Simulation summary

tetragonal intermetallic Mn6FeOsIr2 in #109 was studied in DFT-r2SCAN, where its largest local moment equals 3.70 μB and its energy change from FM to the most stable non-FM ordering equals -294 meV per magnetic atom. Within DFT-r2SCAN, monoclinic SrBaSi2O6 in #4 is found to have a theoretical density of 4.13 g cm⁻³, an energy relative to competing phases of 36 meV atom⁻¹ and a cohesion energy of 6.24 eV atom⁻¹.